Simulation summary

With PBE+D3(BJ), we obtain for a neutral Te vacancy (site 2 of 7) in Bi2Sb4Se2Te7 (P1) (30-atom cell, from the pure elements) a defect formation energy of 1.62 eV.